clean Rh(111), surface Rh atom (bonded to 9 Rh, and to C and W of the adsorbate; level with the adsorbate-free surface's top heavy atom; one of 3 alike) beside the adsorbed product of the step W(CO)5* → W(CO)4* + CO* (earlier: W(CO)6 dissociates at its bond to CO), at a coverage of 1.01/nm²
functional: r2SCAN+rVV10
remark: the product may have lower forms
shortest Rh-Rh bond distance: 2.64 Å
d_max(Rh–Rh): 2.75 Å
d(Rh–C_ads): 2.03 Å
d(Rh–W_ads): 2.65 Å